First-principles data

crystal, system, functional, theoretical band gap [eV]
Hf3TiSSe7, "sheet, +2% biaxial strain in its plane", GGA-PBE, 0.3